First-principles data

When the initial uptake of MoCl5 after the inhibitor aniline (100 Pa; a full layer wherever it stays) on bare Mo(110) versus α-cristobalite SiO2(101) with 4.9 NH2 per nm² (precursor at 10 Pa) is calculated with transition-state theory on optB88-vdW//r²SCAN+rVV10 (no better than guessing on published processes) (remark: r2SCAN+rVV10 missed its lab check on sticking probabilities; first steps on ideal surfaces, not a film's selectivity; the limits are for a further step that takes 1 s or no time; the slab has a lower form; this approach missed its lab check on selectivity), the lower limit of log10 of the uptake rate on Mo(110) over that on aminated cristobalite (400 °C) is -1.4 and the upper limit of log10 of the uptake rate on Mo(110) over that on aminated cristobalite (400 °C) is 0.0.